Computed values

## ZnO (zinc oxide), carbon on the oxygen site (C_O), off-site C (C_i-vacancy-like), q = +3, total spin moment 1 μB
hybrid DFT (HSE06) results
remark: rough, as an atom is too loosely held to be harmonic
radial force constant for the shortest C–O contact (counting O atoms neighbouring C or its unrelaxed site): 75.0 eV/Å²
radial force constant for the shortest C–Zn contact (counting Zn atoms neighbouring C or its unrelaxed site): 5.6 eV/Å²
k_stretch(C–Zn) for the 2nd nearest Zn neighbouring C or its starting site: 1.0 eV/Å²
k_stretch(C–Zn) for the 3rd closest Zn to C among those adjacent to it or to its initial site: -0.5 eV/Å²
C–Zn bond-stretching force constant (4th closest Zn atom among the neighbours of C and of its original site): 0.2 eV/Å²